Calculated properties

Crystal & Functional & Bader volume averaged over Mn sites [Å³] & Bader volume averaged over N sites [Å³] \\
\hline
epsilon-Mn$_4$N & r2SCAN meta-GGA & 13.3 & 9.7 \\